First-principles data

[r²SCAN] Rh(Cu) Σ11 (113)/[11̄0] symmetric tilt grain boundary, fcc Rh host with Cu at the boundary, A = 0.84 nm² per solute (remark: not checked against measurements): free-surface segregation energy from a substitutional site in bulk Rh (negative if bound) (solute at its most stable site on either fracture surface) = -0.55 eV